First-principles data

crystal & case & method & remark & result \\
\hline
amorphous Ta$_{2}$O$_{5}$ film surface with an areal OH density of 4.7/nm² & reaction HfCp2Me2 → Hf(C5H5)2Me* + Me* (HfCp2Me2 = bis(cyclopentadienyl)dimethylhafnium), lateral cell area 1.27 nm², under 10 Pa of gas & transition-state theory on r2SCAN+rVV10 & this method missed its lab check on sticking probabilities; one patch of a glass that a learned potential made; the product can fall back, so it assumes a further step that takes 1 s; the slab has a lower form; with estimated vibrations & lg(r$_{net}$ / s⁻¹) per site, competing pathways excluded, T = 150 °C 2.3; lg(r$_{net}$ / s⁻¹) per site, competing pathways excluded, T = 250 °C -0.6; lg(r$_{net}$ / s⁻¹) per site, competing pathways excluded, T = 350 °C -3.0; lg(r$_{net}$ / s⁻¹) per site, competing pathways excluded, T = 450 °C -4.7 \\
aqueous [Zn(H3SiO4)(H2O)5]⁺ & octahedral, singlet, ligand bound by 1 O, protonated at O ×3; ligand, in any protonation state: silicate & ωB97M-V/SMD//B3LYP-D4 with no outer waters & - & IAO charge on Zn 1.57 e; H$_{3}$SiO$_{4}$ ligand group charge from intrinsic atomic orbital analysis -0.78 e; average net charge per water ligand from IAO population analysis 0.04 e; IAO charge on the most positive H 0.432 e \\